## α-cristobalite SiO2(101) with 4.9 single silanols per nm², Mo atom (in a molecule with no bond to the surface; bonded to 12 C) of intact adsorbed Mo(C6H6)2, coverage 0.61 per nm²
r2SCAN+rVV10 results
shortest bond length Mo-C: 2.27 Å
longest bond length Mo-C: 2.32 Å
height above the adsorbate-free surface's top heavy atom: 2.6 Å